Computed values

With PBEsol on HSE06 geometries, we obtain for F on O's site next to Fe on Ga's site in beta-Ga2O3 (C2/m) (charge +1, spin 5/2, on the O site with 3 Ga at a mean 1.91 Å and the Ga site with 6 O at a mean 2.00 Å, about C1 symmetry, nucleus: O with 3 Ga at 1.87 to 2.12 Å and 1 Fe at 1.98 Å, 1.98 Å from the atom with the most spin) an isotropic hyperfine interaction with the oxygen-17 nucleus of -12.3 MHz, a ¹⁷O dipolar hyperfine coupling T (A∥ = a_iso + 2T) of -3.48 MHz, a ¹⁷O quadrupolar coupling constant CQ of -2.31 MHz and a Voronoi spin population of the atom of 0.157 electrons.
With DD-PBE0 on HSE06 geometries, we obtain for the Li_Mg defect in rock salt MgO (charge +1, spin 1, about Cs symmetry, nucleus: O with 6 Mg at 2.08 to 2.14 Å, 2.96 Å from the atom with the most spin, mean of 2 alike) (remark: HSE06, which gave the structure, may spread the hole too far) an isotropic hyperfine interaction with the oxygen-17 nucleus of -1.06 MHz, a ¹⁷O dipolar hyperfine coupling T (A∥ = a_iso + 2T) of -2.49 MHz, a ¹⁷O quadrupolar coupling constant CQ of -0.80 MHz and a Voronoi spin population of the atom of 0.026 electrons.
With r2SCAN on HSE06 geometries, we obtain for Ge_Zr–N_O in monoclinic ZrO2 (charge 0, spin 1/2, on the O site with 3 Zr at a mean 2.09 Å, about C1 symmetry, nucleus: O with 3 Zr at 2.03 to 2.17 Å, 3.01 Å from the atom with the most spin) (remark: this charge is never the stable one; in a test radical the isotropic part was over 25% off the all-electron value) an isotropic hyperfine interaction with the oxygen-17 nucleus of -5.55 MHz and a ¹⁷O dipolar hyperfine coupling T (A∥ = a_iso + 2T) of -3.51 MHz.
Calculations on Al_Si–H_i in zircon-type ZrSiO4 (charge -1, spin 1/2, about C1 symmetry, nucleus: O with 1 Si at 1.61 Å and 2 Zr at 2.17 to 2.19 Å, 2.17 Å from the atom with the most spin) with PBEsol on HSE06 geometries (remark: this charge is never the stable one) yield an isotropic hyperfine interaction with the oxygen-17 nucleus of 4.54 MHz, a ¹⁷O dipolar hyperfine coupling T (A∥ = a_iso + 2T) of -1.03 MHz and a Voronoi spin population of the atom of 0.028 electrons.
With PBEsol on HSE06 geometries, we obtain for the Ru_Ti defect in tetragonal SrTiO3 (charge +2, spin 1, about C1 symmetry, nucleus: O with 1 Ru at 1.91 Å, 1 Ti at 2.09 Å and 3 Sr at 2.75 to 2.79 Å, 1.91 Å from the atom with the most spin) (remark: some of the distortion may be the host's own) an isotropic hyperfine interaction with the oxygen-17 nucleus of -1.96 MHz, a ¹⁷O dipolar hyperfine coupling T (A∥ = a_iso + 2T) of 7.01 MHz, a ¹⁷O quadrupolar coupling constant CQ of -4.24 MHz and a Voronoi spin population of the atom of 0.188 electrons.
With DD-PBE0 on HSE06 geometries, we obtain for Al on Zr's site next to Ti on Hf's site in HfZrO4 (Pc) (polar orthorhombic phase, Hf and Zr in alternate (001) planes, charge -2, spin 1/2, about C1 symmetry, nucleus: O with 1 Al at 1.91 Å, 1 Hf at 2.06 Å and 1 Zr at 2.18 Å, 2.79 Å from the atom with the most spin) an isotropic hyperfine interaction with the oxygen-17 nucleus of -3.04 MHz, a ¹⁷O dipolar hyperfine coupling T (A∥ = a_iso + 2T) of -0.84 MHz, a ¹⁷O quadrupolar coupling constant CQ of -1.79 MHz and a Voronoi spin population of the atom of 0.005 electrons.
With DD-PBE0 on HSE06 geometries, we obtain for N_O–Si_Al in corundum (Al2O3) (charge -1, spin 1/2, about C1 symmetry, nucleus: O with 1 Si at 1.76 Å and 3 Al at 1.88 to 2.07 Å, 1.76 Å from the atom with the most spin, mean of 2 alike) (remark: this charge is never the stable one) an isotropic hyperfine interaction with the oxygen-17 nucleus of -100 MHz, a ¹⁷O dipolar hyperfine coupling T (A∥ = a_iso + 2T) of -8.01 MHz and a Voronoi spin population of the atom of 0.057 electrons.
Calculations on La_Hf–La_Hf in polar orthorhombic HfO2 (Pca2_1) (charge -1, spin 1/2, about C1 symmetry, nucleus: O with 3 Hf at 2.13 to 2.23 Å and 1 O at 2.25 Å, with the most spin) with r2SCAN on HSE06 geometries (remark: this charge is never the stable one; the defect's images may have set the spin's place; the electron may be partly the host's own; in a test radical the isotropic part was over 25% off the all-electron value) yield an isotropic hyperfine interaction with the oxygen-17 nucleus of -82.4 MHz and a ¹⁷O dipolar hyperfine coupling T (A∥ = a_iso + 2T) of -79.5 MHz.
Calculations on the Sb_Y defect in cubic Y2O3 (Ia-3) (charge -3, spin 1/2, on the Y site with 6 O at a mean 2.28 Å, about C2 symmetry, nucleus: O with 3 Y at 2.12 to 2.19 Å, 3.32 Å from the atom with the most spin, mean of 2 alike) with DD-PBE0 on HSE06 geometries (remark: this charge is never the stable one) yield an isotropic hyperfine interaction with the oxygen-17 nucleus of -3.63 MHz, a ¹⁷O dipolar hyperfine coupling T (A∥ = a_iso + 2T) of -0.86 MHz and a Voronoi spin population of the atom of 0.008 electrons.
With DD-PBE0 on HSE06 geometries, we obtain for F_O–Y_Hf in zircon-type HfSiO4 (charge +1, spin 1/2, about Cs symmetry, nucleus: O with 1 Si at 1.60 Å and 2 Hf at 2.14 to 2.30 Å, 2.66 Å from the atom with the most spin, mean of 2 alike) an isotropic hyperfine interaction with the oxygen-17 nucleus of -3.31 MHz, a ¹⁷O dipolar hyperfine coupling T (A∥ = a_iso + 2T) of -9.89 MHz and a Voronoi spin population of the atom of 0.054 electrons.
With HSE, we obtain for B on Si's site next to Zr on Si's site in α-quartz SiO2 (P3221) (charge 0, spin 1/2, about C1 symmetry, nucleus: O with 1 B at 1.49 Å and 1 Si at 1.64 Å, 2.09 Å from the atom with the most spin) an isotropic hyperfine interaction with the oxygen-17 nucleus of -34.2 MHz, a ¹⁷O dipolar hyperfine coupling T (A∥ = a_iso + 2T) of -64.2 MHz, a ¹⁷O quadrupolar coupling constant CQ of 7.79 MHz, an EFG asymmetry parameter η of 0.43, a Voronoi spin population of the atom of 0.379 electrons and a s-orbital spin population in the atom's PAW sphere of 0.007 electrons.
With r2SCAN on HSE06 geometries, we obtain for Cu_Zn–Si_Zn in zincite (ZnO) (charge +2, spin 1/2, about C1 symmetry, nucleus: O with 4 Zn at 1.96 to 1.98 Å, 4.88 Å from the atom with the most spin) (remark: in a test radical the isotropic part was over 25% off the all-electron value) an isotropic hyperfine interaction with the oxygen-17 nucleus of -2.15 MHz and a ¹⁷O dipolar hyperfine coupling T (A∥ = a_iso + 2T) of -1.27 MHz.